DFT results

Neutral Au(Rh) in RhAuO2 (P63/mmc, hexagonal) (32-atom cell) was studied in AK13, where its net μ_spin per cell equals 1.992 Bohr magnetons and its highest spin moment of any atom equals 0.770 Bohr magnetons.
Within MS-PBEl, Sr(Zr) in K2NiF4-type ZrBa2O4 (1 in 5) is found to have a net μ_spin per cell of 2 Bohr magnetons and a highest spin moment of any atom of 0.376 Bohr magnetons.
A neutral Ga vacancy (site 2 of 5) in Ga5AlN5As (P3m1) (48-atom cell) was studied in HSE06, where its net μ_spin per cell equals 1 Bohr magnetons and its highest spin moment of any atom equals 0.253 Bohr magnetons.
Within BEEF-vdW, neutral V(Ni) (site 1 of 2) in Ni3Fr2S4 (Fmmm, orthorhombic) (36-atom cell) is found to have a net μ_spin per cell of 2 Bohr magnetons and a highest spin moment of any atom of 0.207 Bohr magnetons.